Simulation summary

Within BEEF-vdW on rescaled rev-vdW-DF2 geometries, inward hopping of S at the Ru (10-11) facet (1.5 S atoms/nm², from its most stable site on the surface to that 2.15 to 4.3 Å deep) (remark: not checked against measurements; the saddle leads to a state with a displaced host atom) is found to have an overall energy barrier without zero-point correction of 5.71 eV.